DFT (PBE) gives Sn$_{3}$SSe$_{2}$ in #164 (remark: without LO-TO splitting) an ω$_{max}$(Γ) of 191 1/cm. DFT (PBE) predicts that a sheet of Bi2Te3 has an IP of 5.4 eV. HSE06 hybrid DFT gives Si3Ge2Sn in P3m1 a theoretical bandgap of 0.2 eV. MACE-MPA-0 (machine-learned potential) predicts that CoAgMgSb in Pmn21 has a volume of 18 Å³/atom. SevenNet-0 (machine-learned potential) gives ordered Hf$_{0.5}$Ti$_{0.5}$O$_{2}$ in #119 a volume of 13 Å³/atom. DFT (PBE) gives FeCo$_{3}$Si$_{4}$ in #146 a volume of 11 Å³/atom. EAM (force field) gives Ni$_{5}$Fe$_{2}$ in #71 a volume of 11 Å³/atom. vdW-DF-C09 predicts that Mg2GeO2Se2 in Cm (-3% uniaxial strain along [010]) has a CBM effective mass of 0.27 m_e.